Computed values

With M06-SX, we obtain for GaBP2 in P3m1 (+2% uniaxial strain along [1-100], other dimensions held) a calculated direct gap E_g,dir of 1.694 eV. Calculations on ZrIn₂Ga in I4/mmm, no. 139 (P = 1.5 GPa) with HSE06 yield a calculated energy band gap of 0.00 eV. With BEEF-vdW, we obtain for YRu₂P₂ in I4/mmm, no. 139 an average volume per atom of 15.7 Å^3/atom. Calculations on Mn₂AlSi in P4/mmm, no. 123 with PBEsol yield an average DOS within approximately ±0.2 eV of the Fermi level of 0.956 states/eV per atom, a Fermi velocity averaged over the Fermi surface of 2.682 10⁵ m/s, a spin polarization near E_F of -75.47 %, an arithmetic mean of the Voigt and Reuss shear moduli of 78.67 GPa, an E_VRH of 208.3 GPa and an elastic tensor component C11 of 252.6 GPa. Calculations on CaPd₂Ga₃ in P6/mmm, no. 191 with HSE12+SOC yield a calculated energy band gap of 0.00 eV. With PBEsol, we obtain for ordered Ga₀.₅Al₀.₂₅In₀.₂₅As₀.₇₅Sb₀.₂₅ in Cm, no. 8 (biaxially strained by +2% in the (100) plane) an energy relative to the unstrained structure of 7.994 meV/atom and an average in-plane normal stress (+ tensile, − compressive) of 2.431 GPa. Calculations on BaCdGe in P6₃/mmc, no. 194 (same cell size and shape as BaAuGe) with PBEsol yield an average DOS within approximately ±0.2 eV of the Fermi level of 0.334 states/eV per atom, a direction-averaged Drude plasma frequency of 2.486 eV, an unscreened plasma energy in the basal plane of 2.867 eV, a c-axis Drude plasma frequency of 1.449 eV, a product of resistivity and electron mean free path, averaged over directions of 40.36 10⁻¹⁶ Ω m² and a bulk resistivity × MFP, basal plane of 31.93 10⁻¹⁶ Ω m². Calculations on ordered Mg₀.₅Cd₀.₂₅Zn₀.₂₅O in R3̄m, no. 166 with PBEsol yield a static relative permittivity of 16.3. With PBEsol, we obtain for L10 MnPd in P4/mmm (+1% biaxial strain in the (001) plane) a net spin moment of 0.00 μ_B/atom. With r2SCAN+rVV10, we obtain for CdMgSSe in P3m1 an average volume per atom of 25.5 Å^3/atom. With r2SCAN+SOC, we obtain for RbCdSbBr₆ in P312, no. 149 a ΔE_f of -1.22 eV/atom. With HSE06, we obtain for MoZnInF₆ in P312, no. 149 a lowest Γ-point phonon frequency excluding acoustic modes (imaginary reported as negative) of 49.39 cm⁻¹. With MS0, we obtain for ScYAlN3 in P-3m1 a hole conductivity effective mass (directional harmonic mean) of 0.455 m_0. Calculations on S in P3221 (+1.5% uniaxial strain along [0001]) with r2SCAN+D3(BJ) yield a lowest Γ-point phonon frequency excluding acoustic modes (imaginary reported as negative) of 22.08 cm⁻¹. Calculations on K₂CaMgAs₂ in P4̄m2, no. 115 with HSE06 (remark: doubtful) yield a hole conductivity effective mass (directional harmonic mean) of 1.621 m_0. Calculations on Ag₂TiSe₃ in Imm2, no. 44 (same cell size and shape as Ag₂SnSe₃) with HSE06 yield a calculated direct gap E_g,dir of 2.019 eV. With HSE06, we obtain for Ti₃C₂Ge MAX phase ((0001)-plane biaxial strain: +1.6%, cell clamped out of plane) an average DOS within approximately ±0.4 eV of the Fermi level of 0.265 states/eV per atom. Calculations on CuHg₂AlS₄ in I4̄, no. 82 with r2SCAN yield a m_e* of 0.10 m_0. With PBEsol+D3(BJ), we obtain for BaMgTe₂ in R3m, no. 160 an elastic-constant Debye temperature T_D of 215.4 K. Calculations on Na₃AgI₃Br in Pm3̄m, no. 221 with SevenNet-0 (machine-learned potential) (remark: without LO-TO splitting) yield a highest optical phonon frequency at Γ of 135 cm⁻¹. Calculations on Li₂SiSe₃ in Imm2, no. 44 with HSE06 yield an average volume per atom of 22.7 Å^3/atom. With PBEsol, we obtain for BiCuSeTe in R3̄m, no. 166 a m_e* of 0.07 m_0. Calculations on Sr₆ZrO₈ in Fm3̄m, no. 225 (uniaxially strained by +3% along [111]) with MACE-MPA-0 (machine-learned potential) yield an average volume per atom of 18.1 Å^3/atom. With LAK, we obtain for ordered In₀.₄Al₀.₆N in R3̄m, no. 166 (uniaxially strained by +2% along [112̄0]) a calculated energy band gap of 3.06 eV.